Computed values

Q: What does HSE06 give for K5CuSb2 [R-3m] ((0001) biaxial strain ε_∥ = +1.2%, ordered-cell indexing)?
A: The computed largest energy gap near the Fermi level is 1.523 eV and the computed energy of the lowest unoccupied state relative to the highest occupied state is 1.523 eV.

Q: What does GGA-PBE give for neutral Al_As in AlAs (calculated in a cell of 32 atoms)?
A: The computed largest energy gap near the Fermi level is 0.556 eV and the computed energy of the lowest unoccupied state relative to the highest occupied state is 0.000 eV.
In experiments on undoped AlAs (F-43m), the band gap is 2.15 eV (300 K).